Simulation summary

Cu₆SnWSe₈ (space group F-43m, no. 216), Mg_Cu center by r2SCAN with HSE06 band edges (remark: further charges may be stable) => zero phonon line (hole capture at charge 0) 0.85 eV, relaxation energy (hole capture at charge 0) 0.10 eV, emission peak if radiative (hole capture at charge 0) 0.74 eV, emission width at 300 K (hole capture at charge 0) 0.17 eV
Ga₂GeO₅ (space group Cmcm, no. 63), Fe_Ga center by r2SCAN with HSE06 band edges (remark: further charges may be stable) => zero phonon line (electron capture at charge +1) 2.86 eV, relaxation energy (electron capture at charge +1) 1.24 eV, mean phonon energy (electron capture at charge +1) 74 meV, lower bound on the Huang Rhys factor (electron capture at charge +1) 16.6, classical barrier to nonradiative capture (electron capture at charge +1) 0.53 eV, emission peak if radiative (electron capture at charge +1) 1.62 eV